Computed values

| compound | space group | system | method | result |
|---|---|---|---|---|
| KTlO2 | No. 166 | (11-20)-oriented surface, 8.6 Å film | HSE | mean NN distance 2.247 angstrom; height difference between the highest and lowest nuclei in the film 7.565 angstrom; minimum distance between any two atoms 2.023 angstrom |
| BaNiF6 | No. 166 | (11-20)-oriented surface, 3.7 Å film | HSE | mean NN distance 1.891 angstrom; height difference between the highest and lowest nuclei in the film 2.455 angstrom; minimum distance between any two atoms 1.769 angstrom |
| Mg4ScSe5 | I4/mmm | (110) surface, 10.8 Å film | r²SCAN | mean NN distance 2.667 angstrom; height difference between the highest and lowest nuclei in the film 8.477 angstrom; minimum distance between any two atoms 2.555 angstrom |
| Ti2MoGe2 | No. 127 | (100)-oriented surface, 13.2 Å film | r²SCAN | mean NN distance 2.560 angstrom; height difference between the highest and lowest nuclei in the film 12.23 angstrom; minimum distance between any two atoms 2.493 angstrom |
| YRh4Ge2 | No. 136 | (001)-oriented surface, 5.8 Å film | r²SCAN | mean NN distance 2.486 angstrom; height difference between the highest and lowest nuclei in the film 3.954 angstrom; minimum distance between any two atoms 2.396 angstrom |
| AuCu | No. 221 | (110)-oriented surface, 4.3 Å film | r²SCAN | mean NN distance 2.614 angstrom; height difference between the highest and lowest nuclei in the film 2.412 angstrom; minimum distance between any two atoms 2.614 angstrom |
| Fe2Co | No. 139 | (110)-oriented surface, 5.9 Å film | r²SCAN | mean NN distance 2.414 angstrom; height difference between the highest and lowest nuclei in the film 4.017 angstrom; minimum distance between any two atoms 2.389 angstrom |
| HgB2C8N8 | No. 164 | freestanding sheet, 1 layer | HSE06+D3 | mean NN distance 1.259 angstrom; thickness between the outermost atoms 10.12 angstrom; a-axis lattice constant 7.834 angstrom |
| PaCl4 | No. 141 | (001)-oriented surface, 5.6 Å film | GGA-PBEsol | mean NN distance 2.611 angstrom; height difference between the highest and lowest nuclei in the film 4.546 angstrom; minimum distance between any two atoms 2.503 angstrom |
| LiO2Cl | No. 138 | freestanding sheet, 1 layer | HSE06+D3 | mean NN distance 1.651 angstrom; thickness between the outermost atoms 3.865 angstrom; a-axis lattice constant 4.559 angstrom |
| Au3In4Bi3 | P3m1 | (11-20) surface, 4.4 Å film | r²SCAN | mean NN distance 2.836 angstrom; height difference between the highest and lowest nuclei in the film 4.295 angstrom; minimum distance between any two atoms 2.765 angstrom |
| Fe3Sn | No. 221 | (111)-oriented surface, 6.5 Å film | GGA-PBEsol | mean NN distance 2.496 angstrom; height difference between the highest and lowest nuclei in the film 4.968 angstrom; minimum distance between any two atoms 2.403 angstrom |
| Sc2AuGa3 | No. 156 | (11-20)-oriented surface, 4.3 Å film | r²SCAN | mean NN distance 2.701 angstrom; height difference between the highest and lowest nuclei in the film 2.627 angstrom; minimum distance between any two atoms 2.664 angstrom |
| CaLaPTe | No. 160 | (11-20)-oriented surface, 15.1 Å film | HSE | mean NN distance 2.940 angstrom; height difference between the highest and lowest nuclei in the film 13.48 angstrom; minimum distance between any two atoms 2.761 angstrom |
| Fe5Al2 | No. 166 | (0001)-oriented surface, 11.6 Å film | GGA-PBEsol | mean NN distance 2.358 angstrom; height difference between the highest and lowest nuclei in the film 10.26 angstrom; minimum distance between any two atoms 2.291 angstrom |
| TaNb2W2Mo | No. 38 | (010)-oriented surface, 4.5 Å film | r²SCAN | mean NN distance 2.625 angstrom; height difference between the highest and lowest nuclei in the film 2.449 angstrom; minimum distance between any two atoms 2.515 angstrom |